Computed values

(110)-oriented orthorhombic TiWSi$_4$ surface in #22, 4.0 Å thick film / optB86b-vdW / workfunction: 4.40 eV